Simulation summary

SrCu4Sn2 in I4/mcm, Ca substituting for Sr, 1 in 4 by PBEsol -> density of states within about 0.4 eV of the Fermi energy 0.287 states/eV per atom
Ca4Cu in Pm-3m, neutral Ca vacancy (V(Ca)) (12-fold site), simulation box of 40 atoms by PBEsol -> density of states within about 0.4 eV of the Fermi energy 1.023 states/eV per atom
Mg3Y2LuIr2Au in Amm2 by r2SCAN -> density of states within about 0.4 eV of the Fermi energy 0.564 states/eV per atom, ΔH_mix relative to Mg3Y3Ir2Au (P-62m) and Mg3Lu3Ir2Au (P-62m) 0.468 meV atom⁻¹
WAl12 in Im-3, Li atom occupying an Al lattice site (Li(Al)), 1 in every 48 substituted by HISS -> density of states within about 0.4 eV of the Fermi energy 0.283 states/eV per atom
Ca7Sn2GeN2 in Cmmm, neutral Ca vacancy (V(Ca)) (site 3 of 4), simulation box of 24 atoms by r2SCAN -> density of states within about 0.4 eV of the Fermi energy 0.400 states/eV per atom
Ba2Ag6As5 in I4/mmm by BEEF-vdW -> density of states within about 0.4 eV of the Fermi energy 0.238 states/eV per atom
Y2ScGa2 in P4/mbm, Gd atom occupying an Y lattice site (Gd(Y)), 1 in every 12 substituted by r2SCAN -> density of states within about 0.4 eV of the Fermi energy 0.864 states/eV per atom, degree of spin polarisation around EF -2.00 %, net spin magnetisation per cell 7.332 μB, largest atomic spin magnetic moment 7.301 μB
RuNi2Cu in Cm, Zn atom occupying a Cu lattice site (Zn(Cu)), 1 in every 9 substituted by PBEsol -> density of states within about 0.4 eV of the Fermi energy 1.350 states/eV per atom, degree of spin polarisation around EF -14.36 %, largest atomic spin magnetic moment 0.387 μB
Fe6Ga2B in P31m, neutral Fe vacancy (V(Fe)) (9-fold site), simulation box of 27 atoms by r2SCAN -> density of states within about 0.4 eV of the Fermi energy 0.470 states/eV per atom, degree of spin polarisation around EF -51.88 %, net spin magnetisation per cell 42.44 μB, largest atomic spin magnetic moment 2.765 μB
TiAlN in I-4m2 by HISS -> density of states within about 0.4 eV of the Fermi energy 0.331 states/eV per atom
C15 Laves phase TaV2, Ru atom occupying a vanadium lattice site (Ru(V)), 1 in every 16 substituted by HSE06 -> density of states within about 0.4 eV of the Fermi energy 0.829 states/eV per atom
Rh7In in Fm-3m, neutral Rh vacancy (V(Rh)) (next to 12 Rh), simulation box of 32 atoms by r2SCAN -> density of states within about 0.4 eV of the Fermi energy 1.055 states/eV per atom